| compound | space group | case | theory | calculated E$_{gap}$ [eV] | observed |
|---|---|---|---|---|---|
| ordered Mg$_{0.5}$Zn$_{0.5}$O | No. 156 | under biaxial strain of -1.5% in the (0001) plane | GW (G0W0@PBE) | 3.59 | Mg0.5Zn0.5O (alloy): band gap = 4.5 eV (film, metastable solid solution) |
| Zr$_{3}$N$_{4}$ | No. 220 | - | DFT-PBE | 1.50 | Zr3N4 (cubic Th3P4 type, I-43d): band gap = 1.6 eV (direct; spectroscopy combined with theory, soft X-ray spectroscopy) |
| Zn$_{6}$TeS$_{2}$Se$_{3}$ | No. 5 | - | PBE0@PBE | 3.10 | - |
| GeSiO4 | P21 | - | PBE0 | 6.66 | - |
| cubic BaTiO$_{3}$ | - | - | GW (G0W0@PBEsol) | 3.21 | band gap = 3.41 eV (thermal gap from high-temperature equilibrium conductivity (above 600 C), conductivity minimum vs PO2) |
| CrTa | No. 65 | - | DFT-PBE | 0.00 | - |
| anatase TiO$_{2}$ | - | at 4 gigapascals | DFT-HSE06 | 3.58 | TiO2 (anatase, I41/amd) at ambient pressure: band gap = 3.2 eV (bulk) |
| TiPtS$_{2}$Se$_{2}$ | No. 6 | - | optB86b-vdW | 0.34 | - |
| SbTaSe$_{4}$ | No. 187 | - | MS2 | 0.00 | - |
| Li$_{2}$CdGeO$_{4}$ | No. 12 | using the Li$_{2}$ZnGeO$_{4}$ cell parameters | PBE+D3(BJ) | 2.16 | - |
| wurtzite AlAs | P63mc | -1.5% biaxial strain in the (0001) plane | PBE0 | 2.99 | unstrained AlAs (F-43m): band gap = 2.2 eV (0 K) |
| ordered Rb$_{0.5}$Na$_{0.5}$PbF$_{3}$ | No. 123 | - | HSEsol | 3.80 | - |
| HfO2 | Pca21 | - | PBE0@PBE | 7.03 | HfO2 (phase not stated): band gap = 5.8 eV |
| chalcopyrite CuGaS2 | I-42d | - | DFT-PBEsol | 0.84 | band gap = 2.38 eV (chalcopyrite, 298 K) |
| NaLaSn2O6 | Fm-3m | - | PBEsol+D3(BJ) | 1.56 | - |
| Pb$_{3}$ZrSn$_{2}$O$_{9}$ | No. 8 | using the Pb$_{3}$ZrTi$_{2}$O$_{9}$ cell parameters | DFT-PBE | 2.55 | - |